DFT results

orthorhombic Cu3ZnSi4O12 in Pmn2_1 by r2SCAN+U → crystal density 3.97 g cm⁻³, energy above the convex hull of competing phases 55 meV per atom
triclinic In2CrO3 in P-1 by r2SCAN+U → crystal density 6.28 g cm⁻³, energy above the convex hull of competing phases 63 meV per atom, Fermi-level density of states 0.07 per eV per atom
orthorhombic YRhTiO5 in Pbam by DFT-r2SCAN → crystal density 5.70 g cm⁻³, energy above the convex hull of competing phases 14 meV per atom, cohesion energy 6.33 eV/atom
GeN in Pnnm by DFT-r2SCAN → crystal density 4.91 g cm⁻³, cohesion energy 4.37 eV/atom
monoclinic Cu5InSe4 in P2_1 by r2SCAN+rVV10 → crystal density 6.47 g cm⁻³, energy above the convex hull of competing phases 82 meV per atom, cohesion energy 3.63 eV/atom, Fermi-level density of states 0.00 per eV per atom
hexagonal Y3NiBSe7 in P6_3 by DFT-r2SCAN → crystal density 5.59 g cm⁻³, energy above the convex hull of competing phases 47 meV per atom, cohesion energy 4.85 eV/atom
BaMoAgP3 in P-1 by DFT-r2SCAN → crystal density 5.79 g cm⁻³, energy above the convex hull of competing phases 187 meV per atom, cohesion energy 4.00 eV/atom, Fermi-level density of states 0.27 per eV per atom
rhombohedral CaReO3 in R-3c by DFT-r2SCAN → crystal density 7.73 g cm⁻³, energy above the convex hull of competing phases 67 meV per atom, cohesion energy 5.92 eV/atom
Ca2Cu3O5 in Cmmm by r2SCAN+U → crystal density 4.94 g cm⁻³, energy above the convex hull of competing phases 29 meV per atom
triclinic AgCuSF6 in P1 by r2SCAN+rVV10 → crystal density 4.43 g cm⁻³, energy above the convex hull of competing phases 34 meV per atom, cohesion energy 3.37 eV/atom
trigonal CuSn2Bi3 in P3 by r2SCAN+rVV10 → crystal density 8.29 g cm⁻³, energy above the convex hull of competing phases 35 meV per atom
orthorhombic SrAg2SnO4 in Pbcm by DFT-r2SCAN → crystal density 6.11 g cm⁻³, energy above the convex hull of competing phases 48 meV per atom, cohesion energy 4.33 eV/atom